Computed values

DFT-r2SCAN predicts that Ga4AuPt3Sr2 (P-4m2) ((001) biaxial strain, ε∥ = +2%, ε⊥ = 0) has a calculated bandgap energy of 0.00 eV.

DFT-PBEsol gives SnVO4 (I4_1md) (up-down-up-down spin configuration) a calculated bandgap energy of 0.00 eV.

DFT-HSE06 predicts that ordered Ta0.5Nb0.5Pd2 (Cmmm) ((001) biaxial strain, ε∥ = +2%, ε⊥ = 0) has a calculated bandgap energy of 0.00 eV.

DFT-HSE06 gives MoCuCo (P21/m) a calculated bandgap energy of 0.00 eV.